When Ge$_4$SiC$_3$ (Pmm2, orthorhombic) (at 2 GPa) is calculated with hybrid DFT (HSE06), the calculated energy band gap is 0.5 eV.
We ran rev-vdW-DF2 on Mo$_2$O$_2$ICl$_7$ (P1, triclinic) (at 1 GPa) and found that its calculated energy band gap is 0.6 eV.
When Ca2CoNi3 (C2/m) (+1.2% uniaxial strain along [010]) is calculated with DFT (r2SCAN), the calculated energy band gap is 0.0 eV.
We ran DFT (PBEsol) on Al$_4$BN$_4$As (R3m, rhombohedral) and found that its calculated energy band gap is 0.0 eV.
We ran DFT (r2SCAN) on rutile (TiO$_2$) and found that its calculated energy band gap is 2.2 eV. Measurements on it find a band gap of 3.1 eV (rutile).
When Zr$_3$Pd$_5$ (P4/mmm, tetragonal) (uniaxial [110] strain of +2.25%, laterally clamped) is calculated with DFT (r2SCAN), the calculated energy band gap is 0.0 eV.
We ran B3PW91 on MgNbVO$_6$ (Cm, monoclinic) and found that its calculated energy band gap is 4.4 eV.
We ran revTPSS on Ga$_2$BN$_3$ (Imm2, orthorhombic) and found that its calculated energy band gap is 2.5 eV.
We ran MS2 on MoCu$_2$ (I4/mmm, tetragonal) and found that its calculated energy band gap is 0.0 eV.
When Zr$_3$SnN (Cmcm, orthorhombic) (keeping the Ti$_3$SnN lattice) is calculated with DFT (LDA), the calculated energy band gap is 0.0 eV.
We ran DFT (r2SCAN) on Nb$_3$MoAl$_2$B$_2$ (P3m1, trigonal) and found that its calculated energy band gap is 0.0 eV.
We ran hybrid DFT (HSE06) on ZnSnSb2 (I-42d) and found that its calculated energy band gap is 0.5 eV. In experiments on it, the band gap is 0.4 eV (chalcopyrite, 298 K).
When Zr6MnAu (Pmmm) is calculated with WC, the calculated energy band gap is 0.0 eV.
When Hg$_4$Zn$_4$Se$_7$Te (P3m1, trigonal) is calculated with hybrid DFT (HSE06), the calculated energy band gap is 0.0 eV.
We ran HISS on MgAt2 (I-42d) and found that its calculated energy band gap is 3.8 eV.
We ran DSH on Hf$_3$SnS$_7$Se (P3m1, trigonal) and found that its calculated energy band gap is 1.4 eV.